4H-carborundum, C-site F adjacent to a C vacancy (FC–VC), on the quasi-cubic site of C and the quasi-cubic site of C, net spin 0 μB at charge +3 and 1 μB at charge +2, in a metastable form at charge +3 | DD-r2SCAN + one-dimensional multiphonon theory with HSE06 coupling (remark: the repulsion is overstated; such values missed their lab check badly, and real capture can be far faster) | direct nonradiative multiphonon hole capture cross section at room temperature, initial charge state +2 7e-21 cm²